DFT results

Calculations on CoLaGe in P4/nmm with DFT (LDA) yield a net magnetic moment μ of 0.11 μB per atom.

Calculations on NaCl-type NpTe with DFT-r2SCAN yield a net magnetic moment μ of 2.28 μB per atom.

Calculations on Ti6Co5Cu in Immm with DFT-r2SCAN yield a net magnetic moment μ of 0.30 μB per atom.

With r2SCAN+D3(BJ), we obtain for V3ZrS3Se5 in Cm (on the lattice of Hf3ZrS3Se5) a net magnetic moment μ of 0.26 μB per atom.